{"compound": "H2O adsorbed on Rh(111) precovered with 3.0 PF3 per nm²", "system": "1.01 nm² cell", "method": "rev-vdW-DF2", "minimum adsorbate–surface O–Rh distance [angstrom]": 2.26, "d_O–H of the adsorbed species [angstrom]": 0.98}